Computed values

- Sc₄Se₃SCl₄ (P2₁/m, No. 11): r²SCAN+D4 formation energy -2.24 eV per atom
- tetragonal Nb₅Ge₃: PBEsol formation energy -0.55 eV per atom